Simulation summary

lanthanum rhodium palladium germanide (LaRhPdGe2) (No. 129); DFT-r2SCAN; unscreened plasma energy of the conduction electrons: 4.44 eV; lowest unscreened intraband plasma energy over electric-field directions: 2.90 eV; energy of the lowest plasmon mode: 12.77 eV; plasmonic quality factor −ε1/ε2 at 633 nm: 0.52; solar energy absorption of an opaque layer: 40 %; T_lum (film thickness 10 nm): 46 %